Calculated properties

Ni7CuSi4 [P-62m]
functional: DFT (r2SCAN)
total magnetic moment per atom: 0.0 μ_B/atom

Sr3AlO4F [I4/mcm]
functional: hybrid DFT (HSE06)
calculated E_gap: 6.0 eV

YOsB2 [Pnma]
functional: DFT (r2SCAN)
E_form: -0.6 eV per atom

BiSb2O6 [C2/c]
functional: DFT (r2SCAN)
K_0: 101 GPa

Pt5Te4 [I4/m]
functional: DFT (r2SCAN)
G-modulus: 35 GPa
Young's modulus of elasticity: 90 GPa

Cu(NO3)2 [P41212]
functional: r²SCAN+U+rVV10
E_form: -0.4 eV per atom
observed: Cu(NO3)2 (orthorhombic): formation enthalpy -302.9 kJ/mol

Sr3As4 [Fdd2]
functional: r²SCAN+rVV10
K_0: 43 GPa

Sc10Zr5Ru10Ag9Si [I4]
functional: DFT (r2SCAN)
E_form: -0.5 eV per atom